When MgPH in C2 is calculated with GW (G₀W₀@r2SCAN), the calculated band gap E_g is 3.46 eV.

When BaNb6O16 in Amm2 is calculated with DFT-HSE06, the calculated band gap E_g is 3.04 eV.

We ran DFT-HSE06 on NaGeN in P63mc and found that its calculated band gap E_g is 2.48 eV.

We ran DFT-HSE06 on ScCuAsI in P-3m1 and found that its calculated band gap E_g is 1.34 eV.

We ran DFT-r2SCAN on Th2C2N in C2/m and found that its calculated band gap E_g is 0.00 eV.

We ran DD-r2SCANH with spin-orbit coupling on LaTeCl in P4/nmm and found that its calculated band gap E_g is 1.27 eV.

We ran DFT-HSE06 on kyawthuite (BiSbO4) in C2/c and found that its calculated band gap E_g is 4.33 eV.

We ran DFT-r2SCAN on ordered Sr0.75Ca0.25F2 in Pm-3m and found that its calculated band gap E_g is 7.52 eV.

We ran DFT-r2SCAN on Ca3B2N4 in Pm-3m and found that its calculated band gap E_g is 2.57 eV.

We ran DFT-HSE06 on ZnAu2O4 in P21/c and found that its calculated band gap E_g is 2.52 eV.

We ran rev-vdW-DF2 on La2PtI2 in R-3m and found that its calculated band gap E_g is 0.00 eV.

We ran HSE06 with spin-orbit coupling on Ag2SiAs2 in I-42d and found that its calculated band gap E_g is 0.55 eV.